Simulation summary

crystal; case; functional; remark; hafnium 4f7/2 core-electron binding energy shift (ΔCEBE) from the same level in the substrate [eV]
clean amorphous HfO2; "surface Hf atom (bonded to 5 O; 1.9 Å below the surface's top heavy atom; one of 3 alike)"; HSE06 ΔSCF on r2SCAN+rVV10 geometries; "its lab check passed, but had no case like this; one small patch, and a learned potential made the glass; less sure for a transition metal in a compound"; 0.17